DFT results

Within DD-r2SCAN, interstitial Ni in zinc-blende GaAs (F-43m) (net spin 1 μB at charge +1 and 0 μB at charge 0, in a metastable form at charge 0) is found to have a donor level (+/0) above Ev of 0.39 eV and a donor ionization energy (+/0) of 0.95 eV.

Within RPBE//r2SCAN+rVV10, the etch step (*CH2)(*O)2SiF + HF(g) + HF(g) → (*CH2)(*O)SiF2 + *OH + HF(g) (HF breaking the Si-O back bond, with a second HF as the proton's relay; CH2 in place of one of the site's O neighbours) on α-cristobalite SiO2(101) surface with 4.9 single silanols/nm² (1.63 nm² cell) (remark: not checked against measurements) is found to have a combined adsorption energy E_ads of both molecules in the pre-reaction complex (negative if favourable) of -0.71 eV, a reaction energy ΔEr (free reactants → free products) of 0.47 eV, a ΔE on going from isolated reactants to isolated products at the preferred site among those tested of -0.04 eV and an energy of the adsorbed products relative to the separated reactants of 0.21 eV.